Computed values

compound	case	method	remark	result
a-InGaO (In:Ga = 1:5)	Ga atom (bonded to 5 O at 1.86 to 2.14 Å), sample 6, generated by quenching, no defect introduced	HSE06 on r2SCAN geometries	such values missed their lab check; a learned potential made the glass	quadrupole coupling C_Q of ⁷¹Ga -16.6 MHz
O dangling bond (backed by three Hf) with Cl in place of the O near the interface of amorphous HfO2 on monolayer WS2	at a depth of 1.5 Å in amorphous HfO$_{2}$ from interface 2	HSE06+D3(BJ)	one site in one model; not checked against measurements	passivation reaction energy (negative if exothermic) exchanging atoms with Cl2 molecules and O2 molecules (Fermi level at mid-gap of monolayer WS2) -0.11 eV
reaction Ni(CH2CHCH2)(Cp)* → Ni(CH2CCH2)(Cp)* + H* on Ni-terminated δ-Ni2Si(100) (axes b < a < c) precovered with 13.4 Si per nm²	supercell area of 1.05 nm²	optB88-vdW//rev-vdW-DF2	the same calculation in rev-vdW-DF2 missed its lab check on clean surfaces' barriers; the surface itself rearranges; it binds differently on the clean surface	energy of the transition state less that on the clean surface, both relative to the gas 1.66 eV
reactant complex of the gas-phase abstraction Cu(P(CH3)3)Cp + OH → Cu(P(CH2)(CH3)2)Cp + H2O	spin doublet	r2SCAN-D4//ωB97X-D3(BJ)	not checked against measurements	enthalpy at 298 K relative to the separated reactants -182.6 kJ/mol
Ag segregant at the N-terminated Mo(110)/TiN(111) coincidence interface	area per solute 0.98 nm², supercell with 14:13 surface cells, rotation angle 0.8°, in-plane strains in TiN of 0.2% and -2.7%	DFT (PBEsol)	not checked against measurements; an idealized interface, with no sites tried inside the TiN	segregation energy from a substitutional site in bulk Mo (negative if bound) (most stable site) -0.49 eV
a-InGaO (In:Ga = 3:1)	O atom (bonded to 4 In; 3.13 Å from the defect) at an O vacancy (charge +2; the missing O was bonded to 3 In and 1 Ga; nearest metals In at 2.1 Å, Ga at 2.4 Å, In at 2.5 Å, In at 2.7 Å and Ga at 3.3 Å)	HSE06 on r2SCAN geometries	such values missed their lab check; a learned potential made the glass	quadrupole coupling C_Q of ¹⁷O -3.14 MHz
(101) surface of α-cristobalite SiO$_{2}$ with 4.9 Q³ silanols per nm²	reaction O-AlEt2* + N2H4 → O-AlEt(NHNH2)* + C2H6 (co-reactant's ligand exchange; following O-H* + AlEt3 → O-AlEt2* + C2H6; the grafted Al is bonded to one O and one OH of the surface), cell area 1.63 nm²	r2SCAN+rVV10	-	Al-N distance at the transition state (a bond that the reaction forms) 1.98 Å; H-O distance at the transition state (a bond that the reaction forms) 1.65 Å; H-C distance at the transition state (a bond that the reaction forms) 1.30 Å; N-H distance at the transition state (a bond that the reaction breaks) 1.06 Å; O-H distance at the transition state (a bond that the reaction breaks) 1.36 Å; Al-C distance at the transition state (a bond that the reaction breaks) 2.11 Å
adsorbate-free TiC(100)	etch step CF4(g) → CF3 (near the surface, with no covalent bond to it) + F (on 1 Ti) (CF4 breaking its C-F bond), 1.21 nm² supercell	transition-state theory on rev-vdW-DF2//r2SCAN+rVV10	not checked against measurements	log10 of the rate of crossing the barrier in s⁻¹ (from the gas at 1 Torr, per free site, 25 °C) -20.1; log10 of the rate of crossing the barrier in s⁻¹ (from the gas at 1 Torr, per free site, 250 °C) -9.8; log10 of the rate of crossing the barrier in s⁻¹ (from the gas at 1 Torr, per free site, 600 °C) -4.1; log10 of the rate constant of crossing the barrier in s⁻¹ (from the adsorbed state, 25 °C) -12.5; log10 of the rate constant of crossing the barrier in s⁻¹ (from the adsorbed state, 250 °C) -1.3